Calculated properties

r2SCAN+U predicts that Cs₂Mn(SeO₄)₂·6H₂O [P2₁/c, monoclinic] has a C46 of 0.0 GPa. r²SCAN predicts that BiScO4 [Cmmm] has a C44 of 71.0 GPa, a C55 of 94.6 GPa and a C66 of 30.1 GPa. r²SCAN gives Sc₂Ti₂O₇ [C2/m, monoclinic] a C46 of 11.2 GPa. r²SCAN predicts that Hf₅MnZn₄ [P4/mmm, tetragonal] has a C11 of 204 GPa, a C12 of 96.7 GPa, a C13 of 109 GPa, a C33 of 166 GPa, a C44 of 84.4 GPa and a C66 of 87.5 GPa. r²SCAN gives ordered CuIn₀.₅Al₀.₅SeS [C2, monoclinic] a C46 of -0.8 GPa. r²SCAN gives CaCu₃Al₂ [Cmmm, orthorhombic] a C44 of 65.3 GPa, a C55 of 55.7 GPa and a C66 of 50.8 GPa. r²SCAN gives Mn7SnN2 [P4/mmm] a C11 of 210 GPa, a C12 of 59.3 GPa, a C13 of 50.3 GPa, a C33 of 187 GPa, a C44 of 58.0 GPa and a C66 of 65.7 GPa. r²SCAN predicts that La₂Rh₂Pd₄B [P4/mmm, tetragonal] has a C11 of 226 GPa, a C12 of 101 GPa, a C13 of 104 GPa, a C33 of 196 GPa, a C44 of 46.6 GPa and a C66 of 55.4 GPa.